DFT results

crystal & space group & case & method & result \\
\hline
KHC5O4S2 & P21/c & - & HSE06 & computed smallest direct band-gap energy E_g,dir 1.69 eV \\
Cd2GeS4 & I-42m & - & r²SCAN & magnetic moment per atom 0.00 Bohr magnetons per atom \\
BiNbO4 & P-1 & oxygen vacancy & the study of a defect (r²SCAN, against HSE06's band edges) & mid-gap defect formation enthalpy ΔH_f(V_O) under extreme oxygen-poor growth conditions 0.30 eV \\
ZrTaP & Pnma & - & r²SCAN & B_0 190 GPa \\
Y7Rh3 & P63mc & - & r²SCAN & B_0 62 GPa \\
zinc-blende GaSb & F-43m & - & LDA & atomic volume 27.7 Å3/atom \\
NiVTe2 & P-3m1 & - & r²SCAN+rVV10 & mass per unit volume 7.24 g/cm³; formation energy ΔE_cp relative to the most competing phases 106 meV per atom; cohesive energy (E_coh) 4.00 eV per atom; DOS(E_F) 0.28 per eV per atom \\
B3 BeS & - & (110) slab, atoms: as cut & r²SCAN+rVV10 & ionization energy (IE) calculated with a semilocal XC functional 5.80 eV; semilocal electron affinity χ = E_vac − E_C 2.27 eV \\
MgPtIn & Pnma & (101) surface & r²SCAN & r2SCAN-calculated energy of nondissociative adsorption of H2O -0.80 eV \\
Hf2Ni6Pt & C2/m & (011) slab, no spin & r²SCAN & specific surface energy 2.32 J m⁻² \\
Al2SbAs & I-42d & - & r²SCAN & mass per unit volume 4.01 g/cm³; formation energy ΔE_cp relative to the most competing phases 20 meV per atom; cohesive energy (E_coh) 3.58 eV per atom \\
W3NiB3 & Cmcm & - & RPBE & H adsorption energy (RPBE) -0.75 eV \\
CdInPS & R3m & - & HSE06 & computed band gap 1.53 eV \\
MoBe16Sn7Ge8As32 & P-4 & - & HSEsol & E_f -0.21 eV per atom \\
RuSi31 & Cm & - & r²SCAN & magnetic moment per atom 0.00 Bohr magnetons per atom \\
Ti3ON & Imm2 & (103) surface & LDA & specific surface energy 1.88 J m⁻² \\